Calculated properties

[DFT (r2SCAN)] monoclinic hafnia, O vacancy complexed with Hf-site Sn, O site type: 3 × Hf at mean 2.08 Å, spin polarization 0 μB at q = +2 and 1 μB at q = +1, metastable minimum used for q = +2 (remark: one charge is never the lowest (negative U); this method missed its lab check): (2+/+) defect level above the top of the valence band = 2.35 eV, (2+/+) defect level below the bottom of the conduction band = 2.24 eV